Simulation summary

r²SCAN gives ScTiO [P4/nmm] a Bader volume averaged over Sc sites of 10.4 Å^3, a Bader volume averaged over Ti sites of 17.4 Å^3 and a Bader volume averaged over O sites of 12.2 Å^3.